Pb diffusion along the coincidence-site-lattice interface between Rh(111) and Al-terminated α-Al₂O₃(0001), 3:1 lattice match, 30° rotation, strains of -2.2% and -2.2% in Al₂O₃ | PBEsol (remark: the same calculation in r2SCAN missed its lab check; an idealized interface; the cell's two interfaces act on each other across the thin layer) | migration energy of the Pb–vacancy pair on Rh sites along [1̄01]: 2.11 eV | migration energy of the Pb–vacancy pair on Rh sites along [12̄1]: 2.11 eV